With RPBE, we obtain for Ta transport along the (11-22)/[1-100] symmetric tilt grain boundary in hexagonal close-packed Ru (remark: the same calculation in r2SCAN missed its lab check) an energy of substitutional Ta relative to the lowest-energy Ta configuration there of 0.00 eV and a relative energy of the substitutional Ta–vacancy pair on Ru sites, referenced to the most stable Ta state there of 2.01 eV.